{"compound": "ordered In₀.₅Ga₀.₅As₀.₇₅P₀.₂₅", "space_group": "P3m1, no. 156", "method": "PET-OMAD-S (machine-learned potential)", "volume [Å³ per atom]": 24.8}
{"compound": "ordered Ba₀.₅Sr₀.₅HfO₃", "space_group": "P4/mmm, no. 123", "system": "under an applied pressure of 9 GPa", "method": "r2SCAN", "mean electron mass [electron masses]": 0.47}